Simulation summary

Task: estimate the PBEsol result for CsTi₂OTe₂ in P4/mmm, #123.
Answer: formation enthalpy -1.53 eV per atom

Task: estimate the rev-vdW-DF2 result for BaSrPt in R3̄m, #166.
Answer: formation enthalpy -0.66 eV per atom